crystal	space group	theory	mean electron effective mass [m_e]
AgMnScCl6	P-31c, No. 163	r2SCAN+U	2.80
Rb4Ce3PuS8	R-3m	r2SCAN+rVV10	19.00
BeSc6Br10	P-1, No. 2	r2SCAN+rVV10	1.90
gadolinium oxyhydroxide (GdO(OH))	P21/m, No. 11	r2SCAN meta-GGA	0.64
Li3Y2NpTe6	C2/m, No. 12	r2SCAN+rVV10	0.39
Ca4Ti3SnSi4O20	P-1	r2SCAN meta-GGA	6.60
lead bromide iodide (PbIBr)	Pnma, No. 62	r2SCAN+rVV10	0.46
MnSn2F11	C2	r2SCAN+U	1.70
KSnSe3	P-1	r2SCAN+rVV10	0.51
C5H5N2NaO4	P-1, No. 2	r2SCAN+rVV10	8.20
Tl3OsCl7	Cm, No. 8	r2SCAN+rVV10	4.20
C16H22O2	P-1, No. 2	r2SCAN+rVV10	8.70